| Crystal | System | Method | Remark | Result |
|---|---|---|---|---|
| OH-covered Cu$_2$O(100) (5.6 bridging OH per nm²), a model for native Cu oxide | reaction Hf(OiPr)4 → Hf(OiPr)3* + OiPr* (with further changes of bonds; Hf(OiPr)4 = tetraisopropoxohafnium), simulation cell cross-section 1.43 nm² | optB88-vdW//r²SCAN+rVV10 | r2SCAN+rVV10 missed its lab check on barriers; a lower path may exist; crowded by its periodic images | transition-state energy (relative to the separated reactants) -0.97 eV |
| amorphous Al2O3 with 7.2 OH per nm² | reaction O-[C6H15Si]* + MoCl5 → O-MoCl4* + [C6H15Si]Cl at a full inhibitor layer of butyl(dimethylamino)dimethylsilane (bound by SiMe2(nBu)(NMe2) + H* → SiC6H15* + C2H7N; 2.7 per nm²), less one molecule per cell,, 1.11 nm² cell | rev-vdW-DF2//r²SCAN+rVV10 | not checked against measurements; from a constrained structure, not a true saddle; one patch of a glass that a learned potential made; the reference layer relaxed to a lower form; the slab has a lower form; the true top may be higher | transition-state energy (relative to the separated reactants) 0.97 eV; activation barrier (from the adsorbed state) 1.95 eV |